Simulation summary

Calculations on trigonal PbNaIO6 (No. 149) with HSE06+D3 yield an E_form of -0.73 eV/atom.

With r2SCAN, we obtain for cubic TaBa2SbO6 (No. 225) a density of 7.22 g/cm3, an E_hull (compound itself excluded from the hull) of 126 meV per atom and a crystal binding energy relative to isolated atoms of 5.86 eV/atom.